{"compound": "polar orthorhombic (Pca21) ZrO2 with Al on 3.12% of the cation sites and V on 3.12% of the cation sites", "system": "stress-free, one quasi-random Zr30AlVO64 cell", "method": "r2SCAN+rVV10", "remark": "not checked against measurements", "lattice constant a [Å]": 5.287, "lattice constant b [Å]": 5.042, "lattice constant c [Å]": 5.070}
{"compound": "8-formula-unit perovskite SrZrO₃ cell containing 2 Y in place of Sr and 1 vacant Sr site", "system": "lowest-energy configuration found, zero stress, space group Pm, pseudocubic axes with a ≤ b ≤ c", "method": "PBEsol", "remark": "not checked against measurements", "lattice constant a [Å]": 4.028, "lattice constant b [Å]": 4.055, "lattice constant c [Å]": 4.065, "volume per formula unit [Å³]": 66.39, "mean bond angle at the anions that join octahedra [degrees]": 151.1, "largest deviation of a cell angle from 90° [degrees]": 1.2}
{"compound": "polar orthorhombic (Pca21) HfO2 with Sc on 3.12% of the cation sites and V on 3.12% of the cation sites", "system": "stress-free, one quasi-random Hf30ScVO64 cell", "method": "r2SCAN", "remark": "not checked against measurements", "lattice constant a [Å]": 5.262, "lattice constant b [Å]": 5.021, "lattice constant c [Å]": 5.055}
{"compound": "magnesium-doped zinc blende ZnS, 16.7 at.% on the cation sublattice", "system": "fully relaxed, single Zn₄₀Mg₈S₄₈ SQS", "method": "r2SCAN", "remark": "not checked against measurements", "lattice constant a [Å]": 5.435}
{"compound": "Pca2₁ Hf₀.₅Zr₀.₅O₂ with 6.25% K on cation sites, compensated by vacancies on 4.69% of O sites", "system": "fully relaxed, single Hf₁₅Zr₁₅K₂O₆₁ SQS", "method": "PBEsol", "remark": "not checked against measurements; a more distorted form of the stress-free polar phase is lower", "lattice constant a [Å]": 5.261, "lattice constant b [Å]": 5.022, "lattice constant c [Å]": 5.113}
{"compound": "(Mg, Si) co-doped layered hexagonal Al₀.₇₅Sc₀.₂₅N with 8.33% Mg and 8.33% Si on the cation sites, layers held flat", "system": "fully relaxed, single Al₂₈Sc₁₂Si₄Mg₄N₄₈ SQS", "method": "r2SCAN", "remark": "not checked against measurements", "lattice constant a [Å]": 3.405, "lattice constant c [Å]": 4.258}
{"compound": "anatase-based superlattice with TiO₂ and HfO₂ layers parallel to the (001) plane", "system": "5:1 cation-plane layering, unstressed cell, C2 symmetry, ideal anatase cell axes, a ≤ b", "method": "PBEsol", "remark": "not checked against measurements; its symmetry isn't settled", "lattice constant a [Å]": 3.810, "lattice constant b [Å]": 3.810, "lattice constant c [Å]": 9.714, "volume per formula unit [Å³]": 35.26, "largest deviation of a cell angle from 90° [degrees]": 0.1}
{"compound": "zinc blende ZnO with Mn on 25% of the cation sites", "system": "stress-free, one quasi-random Zn36Mn12O48 cell", "method": "LDA", "remark": "not checked against measurements; an electronic state is unsure", "lattice constant a [Å]": 4.525}
{"compound": "polar orthorhombic (Pca21) Hf0.5Zr0.5O2 with Sc on 6.25% of the cation sites and H on 3.12% of the anion sites", "system": "stress-free, one quasi-random Hf15Zr15Sc2O62H2 cell", "method": "r2SCAN", "remark": "not checked against measurements", "lattice constant a [Å]": 5.255, "lattice constant b [Å]": 5.047, "lattice constant c [Å]": 5.081}
{"compound": "RP-phase Ca₅Zr₄O₁₃", "system": "stress-free crystal, space group 36 (Cmc21), undistorted RP cell directions, a no longer than b", "method": "PBEsol", "lattice constant a [Å]": 4.009, "lattice constant b [Å]": 4.009, "lattice constant c [Å]": 35.655, "volume per formula unit [Å³]": 286.35}
{"compound": "rock salt Al0.67Sc0.33N with Ca on 2.08% of the cation sites and Ti on 2.08% of the cation sites", "system": "stress-free, one quasi-random Al30Sc16TiCaN48 cell", "method": "PBEsol", "remark": "not checked against measurements", "lattice constant a [Å]": 4.233}
{"compound": "(Mg, Sn) co-doped layered hexagonal AlN with 16.7% Mg and 16.7% Sn on the cation sites, layers held flat", "system": "fully relaxed, single Al₃₂Mg₈Sn₈N₄₈ SQS", "method": "PBEsol", "remark": "not checked against measurements", "lattice constant a [Å]": 3.407, "lattice constant c [Å]": 4.332}
{"compound": "NaCl-type Zn₀.₆₇Mg₀.₃₃O with lithium substituting for 8.33% of the cations and charge-balancing vacancies at 4.17% of the oxygen positions", "system": "fully relaxed, single Zn₂₈Mg₁₆Li₄O₄₆ SQS", "method": "LDA", "remark": "not checked against measurements", "lattice constant a [Å]": 4.187}
{"compound": "zinc blende GaN with Sr on 12.5% of the cation sites and Sn on 12.5% of the cation sites", "system": "stress-free, one quasi-random Ga36Sr6Sn6N48 cell", "method": "r2SCAN", "remark": "not checked against measurements", "lattice constant a [Å]": 4.682}
{"compound": "wurtzite AlN with Mg and Zr substituting for 25% and 25% of all cations, respectively, and confined to every second (0001) plane", "system": "Al₂₄Mg₁₂Zr₁₂N₄₈ supercell, zero stress", "method": "r2SCAN+rVV10", "remark": "not checked against measurements", "lattice constant a [Å]": 3.302, "lattice constant c [Å]": 5.161}
{"compound": "ZnO in the flat-layer P6_3/mmc-type hexagonal structure (planarity imposed), cation sites 8.33% occupied by Ga and 4.17% vacant for charge neutrality", "system": "fully relaxed, single Zn₄₂Ga₄O₄₈ SQS", "method": "LDA", "lattice constant a [Å]": 3.369, "lattice constant c [Å]": 4.397}
{"compound": "cobalt-doped zinc blende ZnO, 4.17 at.% on the cation sublattice", "system": "fully relaxed, single Zn₄₆Co₂O₄₈ SQS", "method": "PBEsol", "remark": "not checked against measurements", "lattice constant a [Å]": 4.546}
{"compound": "Cr-substituted wurtzite GaN (8.33% cation-site substitution)", "system": "fully relaxed, single Ga₄₄Cr₄N₄₈ SQS", "method": "r2SCAN+rVV10", "remark": "not checked against measurements", "lattice constant a [Å]": 3.184, "lattice constant c [Å]": 5.173}
{"compound": "Zn/F co-substituted anatase TiO₂ with 1 Zn on the Ti sublattice and 2 F on the O sublattice per 16 f.u.", "system": "lowest-energy configuration in the search, zero-stress geometry, symmetry P4̄m2, a ≤ b along the parent anatase axes", "method": "r2SCAN+rVV10", "remark": "not checked against measurements", "lattice constant a [Å]": 3.788, "lattice constant b [Å]": 3.788, "lattice constant c [Å]": 9.533, "volume per formula unit [Å³]": 34.20}